First-principles data

TlCa$_{6}$Li$_{2}$ (Fmmm, No. 69); r²SCAN; bulk modulus K: 21 GPa
HfB12 (Fm-3m), (111) surface; r2SCAN+rVV10; surface energy per unit area: 3.23 J m⁻²
Sn$_{4}$CdPb$_{11}$Te$_{16}$ (Cm, No. 8); HSEsol; volume per atom: 32.4 A^3/atom
BiCaO$_{3}$ (P2$_{1}$/c, No. 14); HSE (remark: with spin-orbit coupling); energy relative to the most stable decomposition products: 43 meV/atom
Sc$_{9}$Te$_{2}$ (Cmc2$_{1}$, No. 36); r2SCAN+rVV10, with faces that a learned potential relaxed and DFT didn't; formation energy of a 5 nm nanoparticle from MLIP-relaxed slabs (no DFT relaxation): -0.281 eV per atom
Zn$_{4}$Cd$_{8}$Mg$_{4}$Te$_{15}$S (P1, No. 1); HSEsol; calculated electronic band gap E$_{g}$ with SOC included: 1.70 eV; crystal density: 5.29 g/cm^3; energy relative to the most stable decomposition products: 31 meV/atom
Zr$_{16}$Pb$_{15}$AgO$_{48}$ (R3, No. 146); r²SCAN; calculated bandgap energy: 0.00 eV
Rb5YO4 (Pmmn); derived from HSE06, and from the study of self-trapping (r2SCAN, with the carrier's self-interaction removed), with any spin-orbit correction; calculated E$_{g}$ (incl. any SOC shift) − STH level depth: 2.21 eV